Zr3S4Te2 (#156) by r2SCAN+D3(BJ) -> calculated band gap 0.00 eV
Zr3V2Zn (P4/mmm) by HISS (remark: not the ground state; doubtful) -> calculated band gap 0.00 eV